Computed values

According to PET-OMat-S (machine-learned potential), Ta₂SiC (space group #123) has an alloy formation enthalpy from the Fm3̄m parent compounds TaC and TaSi of 419.3 meV atom⁻¹.